ωB97M-V//ωB97X-D3(BJ) predicts that gaseous VCl3(NCO)⁺ (cation of: trichloro(isocyanato)vanadium) has a ground-state spin multiplicity (2S + 1) of 1.
ωB97M-V//ωB97X-D3(BJ) predicts that gaseous ReO2H (name: hydridodioxorhenium) (remark: a ground state's spin is unsure) has a ground-state spin multiplicity (2S + 1) of 3.